DFT results

Crystal; Case; Functional; Remark; Energy change from the stoichiometric interface (relative to O2 and N2 at 0 K, uncorrected) [eV per O replaced]
orthorhombic (Pca2_1) Hf₀.₅Zr₀.₅O₂(111) ferroelectric capacitor with Ru(0001) electrodes at zero bias; 6 cation planes thick, ordered alloy, hcp Ru strained to fit the film, abrupt single-domain model, polarization counted from cubic fluorite, with 1/2 O removed and 1/2 N added for each outermost cation at its top interface, polarized toward the top interface; PBEsol on r²SCAN+rVV10 geometries; "not checked against measurements; includes any change in the interface's reconstruction"; 1.74
orthorhombic (Pca2_1) Hf₀.₅Zr₀.₅O₂(001) ferroelectric capacitor with W(110) electrodes at zero bias; 8 cation planes thick, ordered alloy, bcc W strained to fit the film, abrupt single-domain model, polarization counted from cubic fluorite, with 1/2 O removed and 1/2 N added for each outermost cation at its top interface, polarized toward the top interface; PBEsol on r²SCAN+rVV10 geometries; "not checked against measurements; includes any change in the interface's reconstruction"; 1.90